DFT results

Calculations on a B_C center in Hf3CP (Cmcm) (1 in 6) with PET-MAD-S 1.6 (machine-learned potential) yield a ΔE_sub of 1.1 eV.
Calculations on a neutral V_Cu center (next to 6 Al and 6 Cu) in Ag2Cu3Al2 (R3m) (28-atom cell) with r2SCAN yield an avg. 1NN radial relaxation around the defect (+ outward, − inward) of -0.012 Å and a greatest distance moved by any host atom of 0.061 Å.
Calculations on a neutral Sb-on-S antisite (site 3 of 3) in SbS (P-3m1) (36-atom cell) with LDA (remark: doubtful: it relaxed to a cell whose proportions differ from the given one's by over 8%) yield a net spin magnetisation per cell of 0.019 Bohr magnetons and a highest spin magnetic moment among all atomic sites of 0.003 Bohr magnetons.
With HSE06, we obtain for Ba2Pt2In(100) (C2/c) (10.1 Å film) a calculated energy band gap of 0.0 eV.
Calculations on a Li_Mg center (next to 1 Cu, 9 Mg and 2 Y) in Mg11YCu (C2/m) (9.09% Li) with r2SCAN yield a near-Fermi-level density of states (DOS, window half-width ≈ 0.4 eV) of 0.472 states/eV per atom.
Calculations on a Nb_Ti center in L12 TiRh3 (1 in 8) with PBEsol yield a ΔE_sub of 0.3 eV.
With PBEsol, we obtain for TiCo3 (P63/mmc) an E_form of -0.3 eV atom⁻¹.
Calculations on an Au_Ti center in Ti3AlC (C2/m) (1 in 21) with HSE06 yield a near-Fermi-level density of states (DOS, window half-width ≈ 0.4 eV) of 0.450 states/eV per atom.
With r2SCAN+SOC, we obtain for Ca2HfPt4Ga3 (P-4m2) a near-Fermi-level density of states (DOS, window half-width ≈ 0.4 eV) of 0.474 states/eV per atom.
Calculations on a H_O center (next to 2 Ta) in Ba3ScTa2O9 (P-3m1) (1 in 18) with LDA yield a near-Fermi-level density of states (DOS, window half-width ≈ 0.4 eV) of 0.280 states/eV per atom.
With r2SCAN, we obtain for a neutral Se_i center in Cd2Zn4S5Se (Cm) (36-atom cell) a greatest distance moved by any host atom of 1.291 Å.
With HSE06, we obtain for ZrTaCo4 (F-43m) a near-Fermi-level density of states (DOS, window half-width ≈ 0.4 eV) of 0.524 states/eV per atom, a spin polarization near the Fermi level of 39.13 % and a highest spin magnetic moment among all atomic sites of 1.842 Bohr magnetons.
With r2SCAN+SOC, we obtain for a Ca_Y center in Mg3Y2Cu (R-3m) (1 in 8) a near-Fermi-level density of states (DOS, window half-width ≈ 0.4 eV) of 0.776 states/eV per atom.
With rev-vdW-DF2, we obtain for a two-dimensional crystal of tolbachite (CuCl2) (2 layers) a net magnetization of 0.3 μB per atom.
With SevenNet-l3i5 (machine-learned potential), we obtain for Fe3Si4 (C2/m) a bulk modulus K of 161 GPa.
Calculations on the (100) surface of Hg5S2Te3 (I-4m2) (6.7 Å film) with HSE06 (remark: doubtful: the cell's symmetry or starting geometry may have kept it from a lower structure) yield a calculated Eg^dir of 0.900 eV.
Calculations on TiAg4(100) (I4/m) (6.4 Å film) with PBEsol yield a specific surface energy of 1.8 J/m2.
Calculations on a neutral Ta-on-Eu antisite in EuTa2O6 (P4/mmm) (36-atom cell) with r2SCAN yield a near-Fermi-level density of states (DOS, window half-width ≈ 0.4 eV) of 0.601 states/eV per atom, a spin polarization near the Fermi level of 73.41 %, a net spin magnetisation per cell of 18.53 Bohr magnetons and a highest spin magnetic moment among all atomic sites of 6.716 Bohr magnetons.
Calculations on GaSb(10-11) (R-3m) (11.1 Å film) with HSE06 yield an electron work function of 4.5 eV. Measurements on GaSb (cubic, F-43m) find a work function of 4.76 eV (300 K).
With r2SCAN, we obtain for Nb2Co3Sn(10-10) (P63/mmc) (4.3 Å film) a net magnetization of 0.9 μB per atom.
Calculations on Ga4Al2In2TeSe3S4 (Cm) with PET-OMat-S+D3(BJ) (machine-learned potential) yield an average volume per atom of 25 Å³ per atom.
Calculations on a neutral V_Sr center (site 2 of 2) in Sr3Ti2SnO9 (P-3m1) (30-atom cell) with TASK yield a calculated maximum gap around the Fermi energy of 3.303 eV and a calculated E_LUMO − E_HOMO of 0.000 eV.
With r2SCAN+D3(BJ), we obtain for a neutral V_S center in Cd3S2Se (Immm) (30-atom cell) a calculated maximum gap around the Fermi energy of 0.409 eV and a calculated E_LUMO − E_HOMO of 0.000 eV.
Calculations on Au2CuAg5 (I4/mmm) with MACE-MPA-0 (machine-learned potential) yield a modulus of rigidity (Hill average) of 29.00 GPa, a Hill Young's modulus EH of 79.11 GPa, a highest Γ-point phonon frequency of the simulation cell of 164.9 cm^-1, a mixing energy relative to AuCu3 and AuAg3 in the Pm-3m structure of 36.85 meV atom⁻¹, a polycrystalline Poisson's ratio ν (Hill average) of 0.364 and a polycrystalline longitudinal sound velocity of 3.369 km s⁻¹.